Calculated properties

| Compound | Case | Theory | Remark | Magnitude of the in-plane cation–anion polar displacement at the film center [angstrom] |
|---|---|---|---|---|
| polar o-phase (Pca21) HfO₂ (101) film with 8 layers of metal ions and vacuum on both sides | polar c axis, F⁻ adsorption on the positive face and F-for-O substitution on the negative face, 2 of each per 36 Å² surface cell | r²SCAN+rVV10 | not checked against measurements; it may have no barrier to the lower form; only metastable | 0.346 |